Simulation summary

Compound	Space group	Functional	Remark	Formation enthalpy [eV atom⁻¹]
Ba3Zn2P4	C2/m	LAK	doubtful: it includes the strain energy of another functional's geometry	-1.0
SrPtGe₂Si	I4mm, tetragonal	PBEsol	-	-0.7
ordered CsLaZn₀.₅Cd₀.₅Te₃	Amm2, orthorhombic	r2SCAN+SOC	-	-1.4
RbAuSe	Cmcm	BEEF-vdW	-	-0.8